Q: What does LAK on r2SCAN geometries give for β-Ga2O3 (C2/m) with Si on 8.33% of the Ga sites (3.2×10²¹ cm⁻³) (periodic array of neutral dopants, site beside 4 O, at the undoped r2SCAN lattice, no spin-orbit coupling) (remark: the same calculation in HSE06 missed its lab check)?
A: The conductivity effective mass along a for the undoped host with rigid bands filled to the same electron concentration is 0.614 m_0, the optical effective mass along b of the undoped host in the rigid-band approximation at the same electron concentration is 0.578 m_0 and the rigid-band electron optical mass normal to the (001) plane of the dopant-free host at the same carrier concentration is 0.570 m_0.

Task: estimate the TASK on r2SCAN geometries result for β-Ga2O3 (C2/m) with Hf on 4.17% of the Ga sites (1.6×10²¹ cm⁻³) (periodic array of neutral dopants, site beside 6 O, at the undoped r2SCAN lattice, site symmetry m, no spin-orbit coupling) (remark: the same calculation in HSE06 missed its lab check).
Answer: conductivity effective mass along a for the undoped host with rigid bands filled to the same electron concentration 0.517 m_0, optical effective mass along b of the undoped host in the rigid-band approximation at the same electron concentration 0.482 m_0 and rigid-band electron optical mass normal to the (001) plane of the dopant-free host at the same carrier concentration 0.480 m_0